Calculated properties

Compound	Space group	Case	Theory	Remark	Change in the rigid work of separation per Be atom (from the pure crystal's) [eV]	Peak traction (in rigid separation, estimated at r2SCAN's peak opening) [GPa]	Relative change in the peak traction (from the pure crystal's, estimated at r2SCAN's peak opening) [%]
Ir	Fm-3m	decohesion at a (111) layer of beryllium atoms substituting for iridium, Be coverage 3.91 atoms nm⁻² or 1 per 4 primitive 1×1 cells, no net cell charge, cleavage through a 2.22 Å interlayer gap	r2SCAN+rVV10 on r2SCAN geometries	not checked against measurements	0.16	44.4	-1.5